Simulation summary

Crystal; Space group; Theory; K0 [GPa]
Al8Ti8Ta5Nb3O48; Cm; DFT-r2SCAN; 212
B2MoRe5; Amm2; DFT-r2SCAN; 378
O4Sc3; Fd-3m; DFT-r2SCAN; 171
LiGaGe2Si5As2; P3m1; r²SCAN+rVV10; 64
BHf2PtRh5; I4mm; DFT-r2SCAN; 247
Be2Pd; Fd-3m; DFT (LDA); 188
Re4Ta5V; P4/mmm; DFT-PBEsol; 281
Ba4PtBi2; I-42d; r²SCAN+rVV10; 29